crystal  case  method  remark  ω_max(Γ) [cm-1]
CuTe  two-dimensional (2D) nanosheet  DFT (PBE)  without LO-TO splitting  200